Computed values

- a-InGaZnO₄ at a low density of 4.75 g/cm³, O atom (bonded to 2 In and 1 Ga; 2.75 Å from the defect) at interstitial H (charge -1; as H on metal; nearest metals In at 1.8 Å, Ga at 2.7 Å, Zn at 2.8 Å, Ga at 3.1 Å and In at 3.3 Å): r2SCAN (remark: not checked against measurements; a learned potential made the glass; usually not the lowest form at this charge; without the cell's charged background, about 0.2 eV higher per unit of positive charge; with the core hole its sign may differ) O 1s binding energy shift without final-state effects, relative to the O average in the defect-free film 0.24 eV, initial-state O 1s core-level binding energy shift relative to the same atom in the defect-free structure -0.54 eV